Calculated properties

| crystal | space group | theory | volume per atom [A^3/atom] |
|---|---|---|---|
| WRhNi2 intermetallic | P4/mmm | HSE | 12 |